{"compound": "InGa2P3", "space_group": "Imm2", "method": "GGA-PBEsol", "E_form [eV per atom]": -0.32}